Calculated properties

gaseous GeMe2(CF3), name: dimethyl(trifluoromethyl)germanium
functional: ωB97X-D3(BJ)
zero point energy (ZPE): 2.370 eV

InGaZnO4 (amorphous, low density, 4.75 g/cm³), In atom (neighbours O at 2.04, 2.09 and 2.18 Å; nearest metal Zn at 2.77 Å; 3.41 Å from the defect) with the most spin in its sphere at an O vacancy holding one H (charge 0; as H on metal; the missing O was bonded to 2 In and 1 Ga; nearest metals Ga at 1.7 Å, In at 1.9 Å, Ga at 3.3 Å, In at 3.4 Å and Zn at 3.7 Å)
functional: r²SCAN
remark: a learned potential made the glass; this form is never the stable one in HSE06
l = 0 component of the spin population in the atom's PAW augmentation sphere: 0.205 electrons
α minus β p-electron population in the atom's PAW sphere: 0.107 electrons
nd↑ − nd↓ in the atom's PAW sphere: -0.006 electrons

TaF5 adsorbed on Si(100)-(2×1), with one OH and one H on each dimer, and every OH on the same side of the row, coverage 0.85 per nm², intact
functional: RPBE-D3//r²SCAN+rVV10
remark: not checked against measurements; counts from the monomer, though the vapour can be largely dimers
electronic adsorption energy ΔE_ads, exothermic negative: -1.12 eV

protolytic ligand substitution of Al(CH3)3(g) with (CH3)3CNH2(g) that produces Al((CH3)3CNH)(CH3)2(g) and releases CH4(g)
functional: ωB97X-D3(BJ)
reaction entropy change ΔS at 298 K and a pressure of 1 bar: -34.4 J/(mol K)
ΔZPE_rxn: 0.9 kJ mol⁻¹

the reaction CH3C(O)2CHC(CH3)O* + O* → CH3C(O)2CHC(CH2)O* + OH* on Ru(10-15)
functional: harmonic transition-state theory on RPBE//rev-vdW-DF2
common logarithm of the rate constant of the forward reaction in s⁻¹ per site, at 200 °C and unit coverages: 0.2
common logarithm of the rate constant of the forward reaction in s⁻¹ per site, at 300 °C and unit coverages: 2.3
common logarithm of the rate constant of the forward reaction in s⁻¹ per site, at 400 °C and unit coverages: 3.8
common logarithm of the rate constant of the back reaction in s⁻¹ per site, at 300 °C and unit coverages: 1.0

Mo(110) slab with adsorbed atomic F
functional: r²SCAN+rVV10//rev-vdW-DF2
remark: the same calculation in rev-vdW-DF2 missed its lab check on binding energies
ΔG of adsorption at 200 °C and a pressure of 10 Pa, harmonic adsorbate model: -4.13 eV
ΔG of adsorption at 300 °C and a pressure of 10 Pa, harmonic adsorbate model: -3.92 eV
ΔG of adsorption at 400 °C and a pressure of 10 Pa, harmonic adsorbate model: -3.71 eV

CaAg2 (space group Imma), structure optimized with r2SCAN, axes chosen so that c > b > a
functional: HSE06
⟨vF⟩: 9.87 ×10⁵ m/s

aqueous cleavage of the Si-O bond of SiF3-OAs(OH)2 (a cluster model of arsenic-doped oxide) by F⁻, associative pathway, 3 additional explicit waters, etchant concentration 1 mol/L
functional: r²SCAN-D4/SMD//B3LYP-D4
remark: this method missed its lab check; the change with temperature is unreliable
log10 of the per-bond transition state theory rate in s⁻¹ at 80 °C in 1 M etchant: 8.7

sliding vdW homobilayer of InSe (0° twist, initial stacking AbbA BccB, final stacking AbbA CaaC), biaxial strain of +2%, stacking sequence read from the bottom up, capital letters denote anions
functional: optB86b-vdW
remark: not checked against measurements; sensitive to the choice of valence shells
energy per unit length of a shear soliton (FK model): 0.664 eV/nm
line energy of a tensile domain wall in the Frenkel-Kontorova model: 1.074 eV/nm
tensile domain wall width (Frenkel-Kontorova model): 5.07 nm

gas-phase reaction AlCl3(PH3) → AlCl3 + PH3
functional: ωB97M(2)//PBE0-D3(BJ)
remark: this method missed its lab check
bond dissociation enthalpy (BDE) at 298 K: 74.9 kJ mol⁻¹

gaseous diethylselenium (SeEt2), Se atom (bonded to 2 C), gas phase, single molecule
functional: PBEsol ΔSCF on r²SCAN+rVV10 geometries
remark: its lab check passed, but lacked some of these elements; its calibration, in a metal, may not carry over
Se 3d5/2 binding energy (referenced to the vacuum level, calibrated to one measured line): 60.59 eV

Ni(cyclo[CCHCHCHCH])(CH2CHCH2) adsorbed on Al/Ni-terminated NiAl(110)
functional: r²SCAN+rVV10//rev-vdW-DF2
remark: the same calculation in rev-vdW-DF2 missed its lab check
reaction energy of formation from solid nickel, gaseous CH4 and gaseous H2: 9.64 eV